[HSE06@PBE] WMoO₆, freestanding sheet, uniaxially strained in-plane by -1%, normal to a shortest lattice vector (remark: doubtful): EA = 7.21 eV
[HSE06@PBE] WMoSe₄, freestanding sheet, with the lattice vectors of WMoS₄: EA = 3.36 eV